{"compound": "SiSe2", "space_group": "Ibam", "method": "r2SCAN", "theoretical band gap [eV]": 1.78, "experimental value": "SiSe2 (phase not stated): band gap = 2.4 eV"}
{"compound": "In1 Se1", "system": "free-standing 2D crystal, two monolayers stacked with a 180° twist, selenium above selenium", "method": "PBE+D3", "theoretical band gap [eV]": 1.23}